1. SrPdAl [Pbcm, No. 57]: DFT (r2SCAN) bulk modulus K 56 GPa